Calculations on CoSi2(001)//Si0.5Ge0.5(001) interface, Bi on Ge/Si site (1.62·10¹⁴ at./cm²) with HSE06 (remark: the contact is strongly strained; a lone dopant may differ; an idealized interface; the same calculation in r2SCAN failed its lab check) yield an E_seg (relative to bulk Si0.5Ge0.5) of -0.80 eV, an E_seg (relative to bulk CoSi2) of -1.58 eV and a site-energy difference ΔE (CoSi2 interior − Si0.5Ge0.5 interior) of 0.78 eV.

Calculations on CoSi2/Si (111), with S segregation with r²SCAN with HSE06 band edges (remark: this method failed its lab check) yield an Ec − EF at the interface of 0.13 eV and an EF − Ev at the interface of 0.99 eV.